Calculated properties

Compound  Space group  Case  Theory  Result
Ni2Cu3  Immm  biaxially strained by -1% in the (100) plane  DFT-r2SCAN  DOS near EF (about ±0.2 eV) 0.871 states/eV per atom; largest local magnetic moment (spin contribution) 0.479 μB
Au7Ni2In2  C2/m  on the lattice of Au7Ag2In2  DFT-PBEsol  calculated VBM–CBM gap 0.00 eV